Formula & Symmetry & Theory & Result & experiment \\
\hline
wurtzite-derived Mg$_2$PN$_3$ & - & Boltzmann equation in r²SCAN & wave-like tunneling fraction of the lattice thermal conductivity at 300 K from the Boltzmann transport equation with r2SCAN 1.50 %; lattice thermal conductivity anisotropy ratio κ$_{max}$/κ$_{min}$ at 300 K (BTE, r2SCAN) 1.38; lowest directional κ$_L$ at 300 K (r2SCAN, phonon BTE) 22.15 W m-1 K-1; average phonon broadening relative to mode frequency at 300 K from the BTE with the r2SCAN functional 0.90 %; average κ$_L$ (r2SCAN, 300 K) 26.99 W m-1 K-1 & - \\
magnesium aluminate & P2$_1$/m & Boltzmann equation in r²SCAN & wave-like tunneling fraction of the lattice thermal conductivity at 300 K from the Boltzmann transport equation with r2SCAN 11.91 %; lattice thermal conductivity anisotropy ratio κ$_{max}$/κ$_{min}$ at 300 K (BTE, r2SCAN) 2.32; minimum over directions of the r2SCAN lattice thermal conductivity (LTC) at 300 K 4.79 W m-1 K-1; average phonon broadening relative to mode frequency at 300 K from the BTE with the r2SCAN functional 3.25 %; average κ$_L$ at 300 K (BTE, r2SCAN) 7.17 W m-1 K-1 & MgAl2O4 (spinel, Fd-3m): thermal conductivity 14.6 W/(m K) (298 K) \\
sodium orthogermanate & P-1 & Boltzmann equation in r²SCAN & wave-like tunneling fraction of the lattice thermal conductivity at 300 K from the Boltzmann transport equation with r2SCAN 16.16 %; lattice thermal conductivity anisotropy ratio κ$_{max}$/κ$_{min}$ at 300 K (BTE, r2SCAN) 1.19; lowest directional κ$_L$ at 300 K (r2SCAN, phonon BTE) 3.14 W m-1 K-1; average phonon broadening relative to mode frequency at 300 K from the BTE with the r2SCAN functional 3.01 %; average κ$_L$ at 300 K (BTE, r2SCAN) 3.40 W m-1 K-1; mean phonon thermal conductivity κ$_{ph}$ at 300 K and 20 nm grain size calculated with the r2SCAN functional 2.02 W m-1 K-1 & - \\
defect chalcopyrite HgAl$_2$Te$_4$ & - & Boltzmann equation in r²SCAN & wave-like tunneling fraction of the lattice thermal conductivity at 300 K from the Boltzmann transport equation with r2SCAN 2.00 %; lattice thermal conductivity anisotropy ratio κ$_{max}$/κ$_{min}$ at 300 K (BTE, r2SCAN) 1.03; lowest directional κ$_L$ at 300 K (r2SCAN, phonon BTE) 1.82 W m-1 K-1; average phonon broadening relative to mode frequency at 300 K from the BTE with the r2SCAN functional 1.40 %; average κ$_L$ at 300 K (BTE, r2SCAN) 1.86 W m-1 K-1; mean phonon thermal conductivity κ$_{ph}$ at 300 K and 20 nm grain size calculated with the r2SCAN functional 0.58 W m-1 K-1 & - \\
Hg2Sn2Sb3As & C2 & Boltzmann equation in r²SCAN+rVV10 & wave-like tunneling fraction of the lattice thermal conductivity at 300 K from the Boltzmann transport equation with r2SCAN 8.02 %; average phonon broadening relative to mode frequency at 300 K from the BTE with the r2SCAN functional 3.22 % & - \\
Ca2GeO4 & Pnma & Boltzmann equation in r²SCAN & wave-like tunneling fraction of the lattice thermal conductivity at 300 K from the Boltzmann transport equation with r2SCAN 5.39 %; lattice thermal conductivity anisotropy ratio κ$_{max}$/κ$_{min}$ at 300 K (BTE, r2SCAN) 1.57; lowest directional κ$_L$ at 300 K (r2SCAN, phonon BTE) 5.14 W m-1 K-1; mean relative phonon linewidth at 300 K (r2SCAN) 1.6 %; average κ$_L$ (r2SCAN, 300 K) 7.06 W m-1 K-1 & Ca2GeO4 (cunyite, Pnma): thermal conductivity 0.03 W/(cm K) (298 K, Cr4+-doped laser crystal) \\
MgZnO$_2$ & P3m1 & Boltzmann equation in r²SCAN & wave-like tunneling fraction of the lattice thermal conductivity at 300 K from the Boltzmann transport equation with r2SCAN 0.24 %; lattice thermal conductivity anisotropy ratio κ$_{max}$/κ$_{min}$ at 300 K (BTE, r2SCAN) 1.42; lowest directional κ$_L$ at 300 K (r2SCAN, phonon BTE) 36.08 W m-1 K-1; average phonon broadening relative to mode frequency at 300 K from the BTE with the r2SCAN functional 0.86 %; average κ$_L$ (r2SCAN, 300 K) 46.24 W m-1 K-1 & - \\
KIrSe$_2$ & P-3m1 & Boltzmann equation in r²SCAN & wave-like tunneling fraction of the lattice thermal conductivity at 300 K from the Boltzmann transport equation with r2SCAN 0.57 %; lattice thermal conductivity anisotropy ratio κ$_{max}$/κ$_{min}$ at 300 K (BTE, r2SCAN) 5.40; lowest directional κ$_L$ at 300 K (r2SCAN, phonon BTE) 2.27 W m-1 K-1; average phonon broadening relative to mode frequency at 300 K from the BTE with the r2SCAN functional 0.77 %; average κ$_L$ (r2SCAN, 300 K) 8.93 W m-1 K-1 & - \\
MgHgSe$_2$ & Pmn2$_1$ & Boltzmann equation in r²SCAN+rVV10 & wave-like tunneling fraction of the lattice thermal conductivity at 300 K from the Boltzmann transport equation with r2SCAN 14.00 %; lattice thermal conductivity anisotropy ratio κ$_{max}$/κ$_{min}$ at 300 K (BTE, r2SCAN) 2.47; lowest directional κ$_L$ at 300 K (r2SCAN, phonon BTE) 0.43 W m-1 K-1; average phonon broadening relative to mode frequency at 300 K from the BTE with the r2SCAN functional 6.10 %; average κ$_L$ at 300 K (BTE, r2SCAN) 0.74 W m-1 K-1 & - \\
Sc$_2$SeS$_2$ & Immm & Boltzmann equation in r²SCAN & wave-like tunneling fraction of the lattice thermal conductivity at 300 K from the Boltzmann transport equation with r2SCAN 1.46 %; lattice thermal conductivity anisotropy ratio κ$_{max}$/κ$_{min}$ at 300 K (BTE, r2SCAN) 1.68; minimum over directions of the r2SCAN lattice thermal conductivity (LTC) at 300 K 7.47 W m-1 K-1; average phonon broadening relative to mode frequency at 300 K from the BTE with the r2SCAN functional 1.35 %; average κ$_L$ at 300 K (BTE, r2SCAN) 9.93 W m-1 K-1 & - \\
BeSnP$_2$ & I-42d & Boltzmann equation in r²SCAN+rVV10 & wave-like tunneling fraction of the lattice thermal conductivity at 300 K from the Boltzmann transport equation with r2SCAN 0.37 %; lattice thermal conductivity anisotropy ratio κ$_{max}$/κ$_{min}$ at 300 K (BTE, r2SCAN) 1.12; lowest directional κ$_L$ at 300 K (r2SCAN, phonon BTE) 32.65 W m-1 K-1; average phonon broadening relative to mode frequency at 300 K from the BTE with the r2SCAN functional 0.29 %; average κ$_L$ at 300 K (BTE, r2SCAN) 35.17 W m-1 K-1; average lattice thermal conductivity at 300 K for a grain size of 20 nm (r2SCAN+rVV10) 4.04 W m-1 K-1 & - \\
Zn$_3$Al$_2$S$_6$ & R3 & Boltzmann equation in r²SCAN & wave-like tunneling fraction of the lattice thermal conductivity at 300 K from the Boltzmann transport equation with r2SCAN 1.11 %; lattice thermal conductivity anisotropy ratio κ$_{max}$/κ$_{min}$ at 300 K (BTE, r2SCAN) 1.07; minimum over directions of the r2SCAN lattice thermal conductivity (LTC) at 300 K 10.7 W m-1 K-1; average phonon broadening relative to mode frequency at 300 K from the BTE with the r2SCAN functional 1.21 %; average κ$_L$ at 300 K (BTE, r2SCAN) 11.23 W m-1 K-1 & - \\
Ba$_3$Ta$_2$O$_7$ & I4/mmm & Boltzmann equation in r²SCAN & wave-like tunneling fraction of the lattice thermal conductivity at 300 K from the Boltzmann transport equation with r2SCAN 2.74 %; average phonon broadening relative to mode frequency at 300 K from the BTE with the r2SCAN functional 1.38 % & - \\
double perovskite Sr$_2$ScTaO$_6$ & P2$_1$/c & Boltzmann equation in r²SCAN & wave-like tunneling fraction of the lattice thermal conductivity at 300 K from the Boltzmann transport equation with r2SCAN 17.00 %; lattice thermal conductivity anisotropy ratio κ$_{max}$/κ$_{min}$ at 300 K (BTE, r2SCAN) 1.09; lowest directional κ$_L$ at 300 K (r2SCAN, phonon BTE) 3.24 W m-1 K-1; average phonon broadening relative to mode frequency at 300 K from the BTE with the r2SCAN functional 2.90 %; average κ$_L$ (r2SCAN, 300 K) 3.37 W m-1 K-1 & - \\
stannite-type CuZn$_2$GaS$_4$ & - & Boltzmann equation in r²SCAN & wave-like tunneling fraction of the lattice thermal conductivity at 300 K from the Boltzmann transport equation with r2SCAN 1.35 %; lattice thermal conductivity anisotropy ratio κ$_{max}$/κ$_{min}$ at 300 K (BTE, r2SCAN) 1.07; lowest directional κ$_L$ at 300 K (r2SCAN, phonon BTE) 15.75 W m-1 K-1; average phonon broadening relative to mode frequency at 300 K from the BTE with the r2SCAN functional 2.30 %; average κ$_L$ (r2SCAN, 300 K) 16.1 W m-1 K-1 & - \\
MgSn2O3 & Cmcm & Boltzmann equation in r²SCAN+rVV10 & wave-like tunneling fraction of the lattice thermal conductivity at 300 K from the Boltzmann transport equation with r2SCAN 2.74 %; lattice thermal conductivity anisotropy ratio κ$_{max}$/κ$_{min}$ at 300 K (BTE, r2SCAN) 5.17; lowest directional κ$_L$ at 300 K (r2SCAN, phonon BTE) 2.27 W m-1 K-1; average phonon broadening relative to mode frequency at 300 K from the BTE with the r2SCAN functional 2.37 %; direction-averaged lattice thermal conductivity κ$_L$ at 300 K from dispersion-corrected r2SCAN 6.8 W m-1 K-1 & - \\
SrMg$_5$Sb$_4$ & P-3m1 & Boltzmann equation in r²SCAN+rVV10 & wave-like tunneling fraction of the lattice thermal conductivity at 300 K from the Boltzmann transport equation with r2SCAN 11.60 %; r2SCAN+rVV10 anisotropy ratio (max/min) of the lattice thermal conductivity at 300 K 1.11; vdW-corrected r2SCAN phonon thermal conductivity κ$_{ph}$ in the direction of poorest heat conduction at 300 K 1.48 W m-1 K-1; mean relative phonon linewidth at 300 K (dispersion-corrected r2SCAN) 4.0 %; average κ$_L$ at 300 K (BTE, r2SCAN) 1.53 W m-1 K-1 & - \\
MgMoN2 & P63/mmc & Boltzmann equation in r²SCAN+rVV10 & wave-like tunneling fraction of the lattice thermal conductivity at 300 K from the Boltzmann transport equation with r2SCAN 0.22 %; lattice thermal conductivity anisotropy ratio κ$_{max}$/κ$_{min}$ at 300 K (BTE, r2SCAN) 2.20; lowest directional κ$_L$ at 300 K (r2SCAN, phonon BTE) 32.18 W m-1 K-1; average phonon broadening relative to mode frequency at 300 K from the BTE with the r2SCAN functional 0.39 %; average κ$_L$ at 300 K (BTE, r2SCAN) 57.99 W m-1 K-1; average lattice thermal conductivity at 300 K for a grain size of 20 nm (r2SCAN+rVV10) 13.92 W m-1 K-1 & - \\
La2MgGeO6 & R-3 & Boltzmann equation in r²SCAN+rVV10 & wave-like tunneling fraction of the lattice thermal conductivity at 300 K from the Boltzmann transport equation with r2SCAN 11.17 %; lattice thermal conductivity anisotropy ratio κ$_{max}$/κ$_{min}$ at 300 K (BTE, r2SCAN) 1.35; lowest directional κ$_L$ at 300 K (r2SCAN, phonon BTE) 3.04 W m-1 K-1; average phonon broadening relative to mode frequency at 300 K from the BTE with the r2SCAN functional 2.67 %; average κ$_L$ at 300 K (BTE, r2SCAN) 3.39 W m-1 K-1 & - \\
Ga$_2$Si$_2$O$_7$ & P2$_1$/c & Boltzmann equation in r²SCAN & wave-like tunneling fraction of the lattice thermal conductivity at 300 K from the Boltzmann transport equation with r2SCAN 3.67 %; lattice thermal conductivity anisotropy ratio κ$_{max}$/κ$_{min}$ at 300 K (BTE, r2SCAN) 1.33; lowest directional κ$_L$ at 300 K (r2SCAN, phonon BTE) 8.67 W m-1 K-1; average phonon broadening relative to mode frequency at 300 K from the BTE with the r2SCAN functional 1.48 %; average κ$_L$ at 300 K (BTE, r2SCAN) 10.22 W m-1 K-1; mean phonon thermal conductivity κ$_{ph}$ at 300 K and 50 nm grain size calculated with the r2SCAN functional 4.5 W m-1 K-1 & - \\
LiTaTeO6 & R3 & Boltzmann equation in r²SCAN & wave-like tunneling fraction of the lattice thermal conductivity at 300 K from the Boltzmann transport equation with r2SCAN 2.32 %; lattice thermal conductivity anisotropy ratio κ$_{max}$/κ$_{min}$ at 300 K (BTE, r2SCAN) 1.43; lowest directional κ$_L$ at 300 K (r2SCAN, phonon BTE) 11.99 W m-1 K-1; average phonon broadening relative to mode frequency at 300 K from the BTE with the r2SCAN functional 1.53 %; average κ$_L$ (r2SCAN, 300 K) 13.7 W m-1 K-1 & - \\
BiZrO4 & P-1 & Boltzmann equation in r²SCAN & wave-like tunneling fraction of the lattice thermal conductivity at 300 K from the Boltzmann transport equation with r2SCAN 23.47 %; lattice thermal conductivity anisotropy ratio κ$_{max}$/κ$_{min}$ at 300 K (BTE, r2SCAN) 1.19; lowest directional κ$_L$ at 300 K (r2SCAN, phonon BTE) 2.11 W m-1 K-1; average phonon broadening relative to mode frequency at 300 K from the BTE with the r2SCAN functional 3.16 %; average κ$_L$ (r2SCAN, 300 K) 2.34 W m-1 K-1 & - \\
ZrCuSiAs-type LaZnAsO & - & Boltzmann equation in r²SCAN & wave-like tunneling fraction of the lattice thermal conductivity at 300 K from the Boltzmann transport equation with r2SCAN 3.00 %; lattice thermal conductivity anisotropy ratio κ$_{max}$/κ$_{min}$ at 300 K (BTE, r2SCAN) 2.45; lowest directional κ$_L$ at 300 K (r2SCAN, phonon BTE) 3.12 W m-1 K-1; average phonon broadening relative to mode frequency at 300 K from the BTE with the r2SCAN functional 2.00 %; average κ$_L$ (r2SCAN, 300 K) 6.12 W m-1 K-1 & - \\
langasite-type CTAS & - & Boltzmann equation in r²SCAN & wave-like tunneling fraction of the lattice thermal conductivity at 300 K from the Boltzmann transport equation with r2SCAN 41.41 %; lattice thermal conductivity anisotropy ratio κ$_{max}$/κ$_{min}$ at 300 K (BTE, r2SCAN) 1.20; minimum over directions of the r2SCAN lattice thermal conductivity (LTC) at 300 K 1.61 W m-1 K-1; average phonon broadening relative to mode frequency at 300 K from the BTE with the r2SCAN functional 3.86 %; average κ$_L$ at 300 K (BTE, r2SCAN) 1.71 W m-1 K-1 & - \\